With RPBE//r2SCAN+rVV10, we obtain for the etch step (*O)2SiF2 + HF(g) + NH3(g) → (*O)SiF3 + *OH + NH3(g) (HF breaking the Si-O back bond, with NH3 as the proton's relay; once the site has reacted with 1 HF) on a-SiO₂ surface, OH coverage 4.1 nm⁻² (initial Si site coordination: 2 F at 1.57/1.58 Å + 2 O at 1.59/1.61 Å, A_cell = 1.45 nm²) (remark: r2SCAN+rVV10 missed its lab check on barriers; a higher saddle may lie on the way; one patch of a glass that a learned potential made; one site of one small amorphous model; the surface is metastable, as it has a lower form) an intrinsic barrier from the adsorbed state of 0.78 eV, a transition-state energy vs. reactants at infinite separation of -0.32 eV, a reverse activation barrier relative to an intermediate of 0.41 eV and an overall energy barrier, desorption included (largest energy rise from any state to any later state) of 0.78 eV. With HSE06-D3(BJ)//r2SCAN+rVV10, we obtain for the reaction SnH4(g) → SnH3* + H* (dissociative adsorption) at the two atoms of one dimer (bare Si and bare Si) on otherwise chlorine-covered, 2×1-reconstructed (001) surface of silicon (cell area 2.36 nm²) (remark: r2SCAN+rVV10 missed its lab check on barriers) a barrier height ΔE‡ referenced to the adsorbed reactant state of 0.01 eV, a relative energy of the TS (separated reactants = 0) of -1.05 eV and a reverse barrier height of 1.81 eV. With rev-vdW-DF2//r2SCAN+rVV10, we obtain for the reaction BCl3(g) + H* → BCl2* + HCl(g) (exchange with a surface group; the two bonds swap partners) at a surface Ge atom next to Ge on H-covered Si(001)-2×1 (2.36 nm² cell) (remark: not checked against measurements) a forward reaction barrier from the adsorbed state of 1.29 eV, a saddle-point energy relative to the separated reactants of 1.04 eV, a reverse activation energy from the adsorbed products of 0.69 eV and an overall activation energy, largest rise from any state to a later one, with desorption included of 1.29 eV. With HSE06-D3(BJ)//r2SCAN+rVV10, we obtain for the reaction N-H* + Hf(NO3)4 → N-Hf(NO3)3* + HNO3 on amorphous Si₃N₄ with 4.3×10¹⁴ cm⁻² NH₂ and 4.3×10¹⁴ cm⁻² NH (surface cell area 1.16 nm²) (remark: r2SCAN+rVV10 missed its lab check on barriers; crowded by its periodic images; its edge-sharing tetrahedra may be unusually reactive; one patch of a glass that a learned potential made; the slab has a lower form) a transition-state energy relative to the adsorbed state of 1.06 eV and an ETS − E(separated reactants) of -0.79 eV. With RPBE//r2SCAN+rVV10, we obtain for the reaction H* + H* → H2(g) (recombinative desorption) at the two atoms of one dimer (Si-H and Si-H) on H-covered Si(001)-(2×1) having one Ga atom as the nearest non-bonded neighbour of the reaction site among equivalent top-layer sites (Ga left uncapped by H, simulation cell 2.36 nm² in area) (remark: r2SCAN+rVV10 missed its lab check on barriers) a forward activation energy of 2.52 eV and a reverse activation energy from the adsorbed products of 0.72 eV. With rev-vdW-DF2//r2SCAN+rVV10, we obtain for the reaction Ge2H6(g) → Ge2H5* + H* (dissociative adsorption) at the two atoms of one dimer (bare Ge and bare Ge) on clean Ge(001)-(2×1) surface (2.56 nm² supercell) (remark: r2SCAN+rVV10 missed its lab check on barriers) a forward reaction barrier from the adsorbed state of 0.62 eV, a saddle-point energy relative to the separated reactants of 0.11 eV, a reverse reaction barrier of 1.70 eV and an Ea,overall (largest energy increase from any state to a later one) of 0.62 eV. With RPBE//r2SCAN+rVV10, we obtain for the reaction Sb (adatom) + Si (top layer) → Sb (top layer) + Si (adatom) (an adatom's exchange into the top layer) on bare Si(001)-(2×1) surface, biaxial strain −3.0% (2.22 nm² supercell) (remark: not checked against measurements) a forward activation energy of 1.04 eV and a reverse reaction barrier of 1.17 eV. With rev-vdW-DF2//r2SCAN+rVV10, we obtain for the reaction F* + aniline → NHPh* + HF on amorphous HfO₂ bearing 6.7 fluorine atoms per square nanometer (surface cell area 1.19 nm²) (remark: r2SCAN+rVV10 missed its lab check on barriers; includes a rearrangement of the surface; one patch of a glass that a learned potential made; the slab has a lower form) a transition-state energy relative to the adsorbed state of 2.18 eV. Calculations on the ligand transfer F* + BCl3 → Cl* + BFCl2, which hands Cl to a top Ga atom (originally bonded to 5 F) on GaF₃(011̄2) surface at its five-coordinated site (2.01 nm² supercell) with RPBE//r2SCAN+rVV10 (remark: r2SCAN+rVV10 missed its lab check on barriers; a lower path may exist; the saddle may be that of another motion) yield an intrinsic barrier from the adsorbed state of 0.05 eV, a transition-state energy vs. reactants at infinite separation of 0.18 eV and a reverse activation energy from the adsorbed products of -0.07 eV. Calculations on the etch step *RuO3 + *Cl → RuO3Cl(g) (the Ru is an adatom, and takes Cl from the terrace) on Ru(0001) with a terrace Cl density of 4.0 per nm² (1.01 nm² supercell) with rev-vdW-DF2//r2SCAN+rVV10 (remark: not checked against measurements; a higher saddle may lie on the way; a lower path may exist; a structure isn't fully relaxed) yield a barrier height of 1.04 eV. With r2SCAN+rVV10, we obtain for the reaction OH* + H2 → H* + H2O on TiN(111) + 1 ML O (next-layer N sites) + 1/3 ML H (on O) (surface cell area 0.93 nm²) (remark: this method missed its lab check on barriers) a transition-state energy relative to the adsorbed state of 2.64 eV and an ETS − E(separated reactants) of 2.56 eV. With HSE06-D3(BJ)//r2SCAN+rVV10, we obtain for the reaction NH3(g) + H* → NH2* + H2(g) (exchange with a surface group; the molecule's H atom bonds to the surface group's H atom, and the rest of the molecule stays on the surface) at a surface Al atom on H-covered (0001) surface of AlN (three out of four top-layer atoms carry H, 1.00 nm² simulation cell) (remark: not checked against measurements) a forward reaction barrier from the adsorbed state of 1.53 eV, a saddle-point energy relative to the separated reactants of -1.20 eV and a reverse activation energy from the adsorbed products of 0.69 eV.